{"formula": "ordered PtGe0.5Si0.5", "sg": "Pmn21, no. 31", "case": "(100)-oriented surface, 5.4 Å film", "xc": "PBE", "E_vac − E_F [eV]": 4.76}
{"formula": "LaPtIn", "sg": "P-62m, no. 189", "case": "(10-10)-oriented surface, 6.7 Å film", "xc": "PBE", "E_vac − E_F [eV]": 2.69}
{"formula": "YbSi", "sg": "Cmcm, no. 63", "case": "(001)-oriented surface, 11.5 Å film", "xc": "r²SCAN+rVV10", "E_vac − E_F [eV]": 3.54}
{"formula": "PtNiGa2", "sg": "P4/mmm, no. 123", "case": "(110)-oriented surface, 8.5 Å film", "xc": "LDA", "E_vac − E_F [eV]": 4.94}